β-Pb3V2O8 by DFT (r2SCAN) => enthalpy of formation -2.1 eV atom⁻¹ [experiment: formation enthalpy -2374 kJ/mol (298 K)]
Al3AsTe3 (Cm), (010) surface by DFT (r2SCAN) => energy of adsorption of H2O (r²SCAN meta-GGA) -1.27 eV
CdZr6N4 (Cmcm) by r²SCAN+rVV10 => net magnetic moment μ 0.0 μ_B/atom
Mn3Nb6O11 (P-3m1, trigonal) by DFT (r2SCAN) => net magnetic moment μ 0.0 μ_B/atom